crystal	space group	system	functional	remark	surface energy σ [J m⁻²]	expt.
Na3TaI2F6 (10-1)	P-1, no. 2	-	r²SCAN+rVV10	-	0.23	-
LiLaSn	F-43m	(331) surface	DFT (PBE)	may be polar	0.62	-
KTh2C2Te2 (001)	C2/m, no. 12	-	r²SCAN+rVV10	-	0.57	-
AcTe (110)	Pm-3m, no. 221	-	r²SCAN+rVV10	-	0.76	-
Pd8P	P4/nmm	(101) surface	DFT (r2SCAN)	-	1.60	-
LaLu7Ir8 (001)	P4/mmm, no. 123	-	DFT (r2SCAN)	-	1.04	-
LiBiOCl2 (001)	P4/nmm, no. 129	same facet, different termination	r²SCAN+rVV10	-	0.87	-
rock-salt VH (311)	-	-	r²SCAN+rVV10	-	2.07	-
CsCl-type IrGa (110)	-	-	DFT (PBE)	-	1.04	-
Ba4Al3Si3H4 (0001)	R3m, no. 160	-	r²SCAN+rVV10	-	0.43	-
cubic Laves phase MgCu2 (111)	-	-	DFT (PBE)	-	1.23	-
body-centered cubic Nb (110)	-	-	DFT (PBE)	-	2.07	Nb (Im-3m): mean surface energy 2.1 J/m² (high temperature, printed temperature unit doubtful)
Y2BiO2	I4/mmm	(103) surface	DFT (r2SCAN)	-	0.84	-
AgTe (211)	Fm-3m, no. 225	-	DFT (r2SCAN)	-	0.31	-
Ba2RuH6 (111)	Fm-3m, no. 225	-	r²SCAN+rVV10	-	0.55	-
TaAs	P-6m2	(20-21) surface	r²SCAN+rVV10	-	2.44	-
Ta6C2N (11-22)	P-31m, no. 162	-	DFT (r2SCAN)	-	3.15	-
YPdAs (110)	P4/nmm, no. 129	-	r²SCAN+rVV10	-	1.23	-
SrBeSi (0001)	P63/mmc, no. 194	-	DFT (PBE)	-	1.07	-
Ba2Bi3 (112)	Immm, no. 71	-	DFT (PBE)	-	0.37	-
Pa2Mo (211)	I4/mcm, no. 140	-	r²SCAN+rVV10	perhaps lowered by a distortion	1.71	-
Ra2Pt2H (10-10)	P-6m2, no. 187	-	DFT (r2SCAN)	-	0.51	-
Pt2Si3	P63/mmc	(10-10) surface	DFT (r2SCAN)	-	1.14	-
LaAuPb	F-43m	(110) surface	DFT (r2SCAN)	-	1.03	-